Calculated properties

triclinic Hf2Zr4S3 [P-1] | PBEsol | compression modulus 134 GPa
Ti2VO6 [Pnnm], (010) surface, 9.9 Å film | HSE06 | largest local spin magnetic moment μ_spin 0.779 Bohr magnetons
Be3Cd12As2Se13 [I-4], far pair | MACE-MPA-0+D3(BJ) (machine-learned potential) | pair interaction energy (negative = attractive) 0.072 eV
tetragonal Ba2V2O5 [P4/mmm], Va_V^{0}, 36-site supercell | HISS | net spin magnetic moment per cell 11 Bohr magnetons | largest local spin magnetic moment μ_spin 1.674 Bohr magnetons
AlB2-type MgB2 [P6/mmm], Ga_B, on 1 of 48 sublattice sites | r²SCAN | DOS within ~0.4 eV of EF 0.213 states/eV per atom
orthorhombic TaPt (110) surface [Pmma], 9.5 Å thick layer | HSE06 | DOS within ~0.2 eV of EF 0.713 states/eV per atom
monoclinic Mg5VO6 [C2/m] | PBEsol | conduction-band effective mass 0.35 m_e
trigonal NaFeO6I (11-20) surface [P312], 5.0 Å thick layer | PET-OMat-S (machine-learned potential) | surface energy γ 0.73 J m-2